First-principles data

[PBE] HfTiB4 (space group Immm): average distance from Hf to its 12 nearest neighbors = 2.460 Å